{"formula": "amorphous In-Ga-Zn-O (In:Ga:Zn = 1:3:2)", "case": "Ga atom (with a share of the trapped electrons; neighbours O at 1.85, 1.89 and 1.97 Å; nearest metal In at 2.64 Å; 1.71 Å from the defect) at an O vacancy (charge 0; the missing O was bonded to 3 In and 1 Ga; nearest metals Ga at 1.7 Å, In at 2.2 Å, In at 2.5 Å, In at 2.6 Å and Zn at 3.1 Å)", "xc": "LAK on r2SCAN geometries", "remark": "such values missed their lab check; a learned potential made the glass; the sign means little, as η is near 1", "⁷¹Ga QCC (C_Q) [MHz]": -25.3, "electric field gradient asymmetry parameter": 0.95}
{"formula": "hydroxylated α-cristobalite SiO2(101) surface with a single-silanol density of 4.9 OH/nm²", "case": "etch step (*O)2(*S)SiF + H2O(g) → (*O)(*S)SiF(OH) + *OH (H2O breaking the Si-O back bond; S in place of one of the site's O neighbours), 1.63 nm² cell", "xc": "transition-state theory on r2SCAN+rVV10", "remark": "this method missed its lab check on barriers", "log10 r (r in s⁻¹ per free site) from the gas phase at 1 Torr, 25 °C": -17.6, "log10 r (r in s⁻¹ per free site) from the gas phase at 1 Torr, 250 °C": -9.3, "log10 r (r in s⁻¹ per free site) from the gas phase at 1 Torr, 600 °C": -4.7, "log10 of the first-order rate constant in s⁻¹ for reaction of the adsorbed reactant at 25 °C": -17.3, "log10 of the first-order rate constant in s⁻¹ for reaction of the adsorbed reactant at 250 °C": -4.8, "log10 of the first-order rate constant in s⁻¹ for reaction of the adsorbed reactant at 600 °C": 1.8}
{"formula": "SiH(NMe2)3 adsorbed on hydroxylated monoclinic ZrO2(-111), with 4.5 bridging OH per nm²", "case": "coverage 0.75 per nm², intact", "xc": "rev-vdW-DF2//r2SCAN+rVV10", "remark": "not checked against measurements; a bond of the surface opens", "adsorption energy (negative if bound) [eV]": -1.06}
{"formula": "Br-covered Ag(100) at a coverage of 6.0 Br atoms/nm², starting from the clean surface", "case": "reaction 1/2 Br2(g) → Br(surface), 1.33 nm² cell", "xc": "RPBE//r2SCAN+rVV10", "remark": "r2SCAN+rVV10 missed its lab check", "average ΔE of reaction over the coverage range from zero to the present coverage [eV]": -1.19, "ΔE_r averaged over the coverage interval starting at 3.0 nm⁻² and ending at this coverage [eV]": -1.08}
{"formula": "clean (010)-oriented NiSi surface (Pnma convention, b shorter than a and c)", "case": "surface Si atom (bonded to 4 Ni and Si, and to Cl of the adsorbate; 0.2 Å above the adsorbate-free surface's top heavy atom) beside reacted SiCl2 (split into ClSi (on Ni and Si) and Cl (on Si)), coverage 0.89 per nm²", "xc": "PBEsol ΔSCF on r2SCAN+rVV10 geometries", "remark": "its lab check passed, but had no case like this; the thin slab distorts; the surface is metastable, as it has a lower form; other products may be lower", "binding energy of the Si 2p3/2 photoemission line (zero at the Fermi level, calibrated using one measured line) [eV]": 100.10, "Si 2p3/2 binding energy shift relative to the substrate peak [eV]": 0.33}
{"formula": "[In(C2H3O2)(OH)(H2O)4]⁺(aq)", "case": "octahedral, singlet, ligand bound by 1 carboxyl O; ligand, in any protonation state: acetate", "xc": "B3LYP-D4/C-PCM with no outer waters", "largest harmonic wavenumber [1/cm]": 3808}
{"formula": "InGaZnO4 (amorphous, low density, 5.24 g/cm³)", "case": "O atom (bonded to 3 In and 1 Zn; to 2 In and 1 Zn without the defect; 3.87 Å from the defect) at interstitial H (charge -1; as a hydroxyl; nearest metals In at 2.5 Å, In at 2.7 Å, Zn at 2.8 Å, In at 2.8 Å and In at 3.1 Å)", "xc": "r²SCAN", "remark": "such values missed their lab check; a learned potential made the glass; metals trap two of the electrons, and in HSE06 such forms are almost never as stable as charge +1; includes a lasting rearrangement of the glass", "¹⁷O quadrupole coupling constant (C_Q) [MHz]": -1.87, "electric field gradient asymmetry parameter": 0.20}
{"formula": "bare Ni(111)", "case": "ordered monolayer of the thiol C4H10S (R-SH → RS* + ½ H2, R = butyl), 3.85 molecules per nm², 1 per cell", "xc": "r2SCAN+rVV10 on rev-vdW-DF2 geometries", "remark": "not checked against measurements; uncertain by about 0.2 μB", "ΔM_spin of the FM slab upon adsorption [μB per molecule]": -0.3}